r2SCAN molecular dynamics predicts that the recoil ejection of H from the surface of initially bare Cu(111), then modified (added H: 4.6 per nm²) (kick along the outward normal to the H atom, which has 3 H-Cu bonds to the surface and is outermost, 0.66 nm² cell at 0 K, one trajectory after a recoil of 2.782 eV) has a gain in potential energy (at 2.41 fs) of 0.53 eV, a gain in potential energy (at 5.31 fs) of 1.53 eV, a gain in potential energy (at 9.61 fs) of 2.29 eV and a gain in potential energy (at 15.12 fs) of 2.53 eV. PBEsol on HSE06 geometries predicts that a complex of O-site C and Si-site Ge (C_O–Ge_Si) in low quartz (SiO2) (charge -1, spin 1/2, about C1 symmetry, nucleus: Ge with 3 O at 1.78 Å and 1 C at 1.82 Å, part of the defect, 1.82 Å from the atom with the most spin) (remark: the isotropic part lacks core polarization) has an isotropic ⁷³Ge hyperfine coupling a of 30.1 MHz and an axial ⁷³Ge hyperfine coupling b (A∥ = a + 2b) of -2.00 MHz. RPBE//rev-vdW-DF2 predicts that Co(acac)2 adsorbed on Al/Co-terminated CoAl(110) precovered with 4.4 C2H5 per nm² (1.6 nm² cell, acac: acetylacetonate) (remark: the same calculation in rev-vdW-DF2 missed its lab check on clean surfaces) has an adsorption energy (negative if bound) of 0.58 eV. HSE06 hybrid DFT predicts that a complex of O-site N and an Al vacancy (N_O–V_Al) in θ-Al2O3 (in its lowest form at each charge) (remark: not checked against measurements) has a relaxation volume (charge 0) of 2.5 Å³. scalar-relativistic MP2 gives an isolated pair of neutral Fe and Tc atoms (lowest electronic state found, classical scattering by the repulsive part of the potential, by centre-of-mass energy) (remark: not checked against measurements; less sure, as one determinant describes the pair poorly; far from CCSD(T), as second order isn't enough) a momentum-transfer cross section (at 100 eV) of 3.53 Å², a momentum-transfer cross section (at 300 eV) of 2.34 Å², a momentum-transfer cross section (at 1000 eV) of 1.36 Å² and a momentum-transfer cross section (at 3000 eV) of 0.724 Å². optB88-vdW//rev-vdW-DF2 gives TiSi2(s) formation via TiI4(g) + 4 SiH2I2(g) → TiSi2(s) + 2 SiI2(g) + 8 HI(g) (remark: this method missed its lab check, putting depositions too far uphill) an electronic reaction energy of 8.27 eV, a reaction free energy with each gas at 1 bar (200 °C) of 4.79 eV, a reaction free energy with each gas at 1 bar (300 °C) of 4.15 eV and a reaction free energy with each gas at 1 bar (400 °C) of 3.51 eV. rev-vdW-DF2//r2SCAN+rVV10 gives the reaction HfCl4 → HfCl3* + Cl* at a full inhibitor layer of butanethiol (bound by BuSH → C4H9S* + H*; 4.4 per nm²) on unpassivated (010)-oriented NiSi (Pnma axes, with b the smallest lattice constant) (1.13 nm² cell) (remark: not checked against measurements; other bonds change too; the slab has a lower form) a reaction energy (from the separated reactants to the adsorbed products) of 0.38 eV. harmonic transition-state theory on rev-vdW-DF2 predicts that the decomposition of adsorbed HF to F and H adatoms on the Si-terminated (10-11) face of hexagonal-phase MoSi2 (remark: this method missed its lab check on barriers) has a log10 of the forward rate constant in s⁻¹ (200 °C) of 8.7, a log10 of the forward rate constant in s⁻¹ (300 °C) of 9.1, a log10 of the forward rate constant in s⁻¹ (400 °C) of 9.4, a log10 of the backward rate constant in s⁻¹ (300 °C, per site at unit coverages) of -2.2 and a log10 of the reaction probability per collision from the gas (300 °C) of -2.8. transition-state theory on rev-vdW-DF2//r2SCAN+rVV10 (no better than guessing on published processes) predicts that the initial uptake of bis(ethylcyclopentadienyl)ruthenium with no inhibitor on bare Ru(0001) surface against a hydroxylated ZrO2(-111) surface of the monoclinic phase, with 4.5 bridging OH per nm² (precursor at 10 Pa) (remark: this method missed its lab check on sticking probabilities; first steps on ideal surfaces, not a film's selectivity; this approach missed its lab check on selectivity; uptake on Ru(0001) may be too high; uptake on ZrO2 may be too high) has a log10 of the uptake rate on Ru(0001) over that on ZrO2 (150 °C) of 16.9, a log10 of the uptake rate on Ru(0001) over that on ZrO2 (250 °C) of 14.8 and a log10 of the uptake rate on Ru(0001) over that on ZrO2 (350 °C) of 13.3. r2SCAN meta-GGA predicts that Rh self-diffusion along the coincidence interface of Rh(111) with Si-terminated 3C-SiC(111) (matched at 4:3 surface cells, rotated by 30°, SiC strained by 0.7% and 0.7%) (remark: this method missed its lab check; an idealized interface; metastable, as the host can rebuild around the defect; may depend on the cell's width) has an activation energy in the easiest direction minus the bulk's of -0.64 eV. optB88-vdW//rev-vdW-DF2 gives *CH2CO → *CHCO + *H over Mo(110) (remark: the same calculation in rev-vdW-DF2 missed its lab check) an activation barrier from the adsorbed reactant of 0.67 eV and an energy of the transition state relative to the gas-phase reactant of -2.13 eV. r2SCAN+rVV10 gives AlN in the NaCl (B1) structure containing 12.5% calcium and 12.5% hafnium on the metal sites (stress-free, one quasi-random Al36Ca6Hf6N48 cell) (remark: the same calculation in HSE06 missed its lab check) a calculated band gap (counting any defect levels) of 1.99 eV.